DFT results

According to rev-vdW-DF2, the band of the Si-Cl stretch of Cl bonded to Si (2 modes per cell) at the reacting site after the step SiH2Cl2(g) → SiH2Cl* + Cl* (at the two atoms of one dimer (bare Si and bare Si)) on otherwise hydrogen-saturated 2×1 silicon (001) surface (2.4 nm² cell) (remark: the product may have lower forms) has a mean length of the stretching bonds of 2.090 Å. At the ωB97M-V/SMD//B3LYP-D4 level, the reaction of aqueous OH⁻ and N(CH3)4⁺ with Si(SiH3)2(OH)-H that breaks its Si-H bond (a cluster representing silicon) (3 further explicit waters, etchant at 1 mol/L, its parts already together, associative path) (remark: this method missed its lab check; rough, as its top isn't a saddle) shows a gas-phase electronic part of the Gibbs energy barrier at 25 °C of 102.0 kJ/mol, a continuum solvation part of the Gibbs energy barrier at 25 °C of -34.6 kJ/mol, a zero-point part of the Gibbs energy barrier at 25 °C of -12.7 kJ/mol, a thermal enthalpy part of the Gibbs energy barrier at 25 °C of -3.7 kJ/mol and an entropic (-TΔS) part of the Gibbs energy barrier at 25 °C of 8.6 kJ/mol. At the LAK on r2SCAN geometries level, an In atom (bonded to 5 O; 4.00 Å from the defect) at an O vacancy holding one H (charge +1; as H on metal; the missing O was bonded to 1 In, 1 Ga and 1 Zn; nearest metals Ga at 1.7 Å, In at 2.3 Å, Zn at 2.4 Å, In at 3.3 Å and Zn at 3.3 Å) in amorphous In-Ga-Zn-O (In:Ga:Zn = 2:1:2) (remark: such values missed their lab check, which had only other elements; a learned potential made the glass) shows a quadrupole coupling C_Q of ¹¹⁵In of 174 MHz. According to B3LYP-D4/C-PCM, the first intermediate in the aqueous cleavage of the B-O bond of BF2-OSi(OH)3 (a cluster model of borosilicate glass) by HF with H3PO4 (3 further explicit waters, etchant at 1 mol/L, its parts already together, associative path; at this point: adduct) has a B-O distance (bond to the leaving group) of 1.461 Å. According to r2SCAN, an O atom (bonded to 3 Zn; to 4 Zn without the defect; 3.74 Å from the defect) at interstitial H (charge -1; as a hydroxyl; nearest metals Zn at 2.3 Å, Zn at 2.3 Å, Ga at 2.4 Å, Zn at 2.4 Å and Zn at 2.6 Å) in amorphous Ga-Zn-O with Ga:Zn = 1:5 (remark: not checked against measurements; a learned potential made the glass; it may ionize in a larger cell; metals trap two of the electrons, and in HSE06 such forms are almost never as stable as charge +1; without the cell's charged background, about 0.2 eV higher per unit of positive charge; with the core hole its sign may differ) has an initial-state O 1s binding-energy shift (relative to its element's mean in the defect-free film) of -0.72 eV and an initial-state O 1s binding-energy shift (relative to the same atom without the defect) of -0.20 eV. According to ωB97M-V//ωB97X-D3(BJ), the gas-phase abstraction Ti(CH3)2Cp2 + CH3 → Ti(CH2)(CH3)Cp2 + CH4 (remark: this method missed its lab check on activation energies) has an activation enthalpy at 298 K (from separated reactants, doublet path) of 41.3 kJ/mol. At the r2SCAN+rVV10 with HSE06 band edges level, a ruthenium interstitial in CdI2-type HfS2 (remark: a lower state may be missing) shows a highest stable charge of 2 e. At the r2SCAN molecular dynamics level, one impact of a neutral 50 eV Ar atom on Si0.5Ge0.5(100)-(2×1):Cl surface with one Cl bonded to each dimer atom (incident at 55° from the normal, on a line that passes 1.64 Å from Cl 2.0 Å above the top and 1.44 Å from Cl 1.9 Å above the top, slab at 0 K) (remark: one trajectory, not a mean) shows a greatest recoil energy of any of the slab's Cl atoms of 12.36 eV. At the rev-vdW-DF2 level, the band of the O-H stretch of hydrogen-bonded OH bonded to Si (one mode per cell) at the reacting site before the step O-Hf(OMe)3* → O-HfH(OMe)2* + H2C=O (earlier: Hf(OMe)4 monomer binds at O-H and loses OMe as MeOH) on hydroxylated α-cristobalite SiO2(101) (single silanols, 4.9 OH/nm²) (1.6 nm² cell) shows a mean length of the stretching bonds of 0.992 Å. At the r2SCAN + transition-state theory with a kT/h prefactor level, a Si dangling bond backed by two O and one Si near the SiO2/Si(111) interface (1.4 Å into the amorphous SiO2 from interface 1, total charge 0, reaction: Si-H + H′2 → Si-H′ + HH′) (remark: one path at one site in one model; the same calculation in HSE06 missed its lab check) shows a log10 of the zero-point-corrected forward rate per second (at 125 °C) of -12.5, a log10 of the zero-point-corrected forward rate per second (at 400 °C) of -1.9, a log10 of the zero-point-corrected reverse rate per second (at 125 °C) of -12.4 and a log10 of the zero-point-corrected reverse rate per second (at 400 °C) of -1.8. At the r2SCAN ΔSCF on r2SCAN+rVV10 geometries level, a surface Al atom (bonded to 6 Ru and 2 Al, and to Ru of the adsorbate; 0.1 Å below the adsorbate-free surface's top heavy atom; one of 2 alike) beside intact adsorbed RuCp2 on bare RuAl(110) (coverage 1.00 per nm²) (remark: its lab check passed, but had no case like this; partly dissociated, with a bond stretched by over 18%; its calibration, in a metal, may not carry over; at best metastable, as a reacted form is lower) shows a core-level Al 2p3/2 binding energy (from the Fermi level, calibrated to one measured line) of 71.71 eV. At the RPBE//r2SCAN+rVV10 level, the reaction Et* + H* → C2H6 (ligand's removal by adsorbed hydrogen; following C2H6 → Et* + H*) on adsorbate-free Al(111) (1.10 nm² cell) (remark: not checked against measurements) shows an activation barrier of 0.86 eV and a reverse barrier (from the adsorbed products) of 2.02 eV.